Computed values

Calculations on LiZnIn2Br5 (Cmc21) with r²SCAN+rVV10 yield an average Li Bader charge of 0.91 e, an average Zn Bader charge of 1.02 e, an average In Bader charge of 0.73 e and an average Br Bader charge of -0.68 e.
Calculations on KPb2MoF8 (P2/m) with r²SCAN+U yield an average K Bader charge of 0.89 e, an average Pb Bader charge of 1.62 e, an average Mo Bader charge of 2.18 e and an average F Bader charge of -0.79 e.
With r2SCAN, we obtain for Hf5Ga (Cmmm, #65) an average Hf Bader charge of 0.28 e and an average Ga Bader charge of -1.38 e.
Calculations on CuNiF5 (Immm, #71) with r²SCAN+U yield an average Cu Bader charge of 1.81 e, an average Ni Bader charge of 1.57 e and an average F Bader charge of -0.68 e.
Calculations on Zr2Ti4Zn3C3 (C2/c, #15) with r2SCAN yield an average Zr Bader charge of 1.62 e, an average Ti Bader charge of 1.46 e, an average Zn Bader charge of -0.94 e and an average C Bader charge of -2.09 e.
Calculations on C30H20Cd3N14S12 (P-1, #2) with r²SCAN+rVV10 yield an average Cd Bader charge of 1.19 e, an average C Bader charge of 0.31 e, an average N Bader charge of -1.39 e, an average H Bader charge of 0.23 e and an average S Bader charge of 0.16 e.
Calculations on Y3AgAl2 (P4/mmm, #123) with r2SCAN yield an average Y Bader charge of 1.43 e, an average Ag Bader charge of -1.41 e and an average Al Bader charge of -1.44 e.
Calculations on Mg2Ag3Zn3 (Pmmm, #47) with r2SCAN yield an average Mg Bader charge of 1.58 e, an average Ag Bader charge of -0.79 e and an average Zn Bader charge of -0.26 e.
Calculations on ordered Ba0.875Ca0.125 (Fm-3m, #225) with r2SCAN yield an average Ba Bader charge of 0.17 e and an average Ca Bader charge of -1.18 e.
Calculations on C14H6Ag2N2O10U (P-1) with r²SCAN+rVV10 yield an average Ag Bader charge of 0.71 e, an average U Bader charge of 3.06 e, an average C Bader charge of 0.65 e, an average O Bader charge of -1.16 e, an average N Bader charge of -1.34 e and an average H Bader charge of 0.12 e.
With r2SCAN, we obtain for SrAu3Al3 (Pmmn, #59) an average Sr Bader charge of 1.41 e, an average Au Bader charge of -2.14 e and an average Al Bader charge of 1.67 e.
Calculations on RbMnHP3O10 (C2, #5) with r²SCAN+U yield an average Rb Bader charge of 0.93 e, an average Mn Bader charge of 1.98 e, an average H Bader charge of 0.67 e, an average P Bader charge of 3.88 e and an average O Bader charge of -1.52 e.